DFT results

At the DFT-r2SCAN level, Hf3Sn (Pm-3m) shows a volume of 21 Å³/atom.

At the MACE-MPA-0 (machine-learned potential) level, Zr2CoGe2 (C2/m, no. 12) (at 20 GPa) shows a volume of 15 Å³/atom.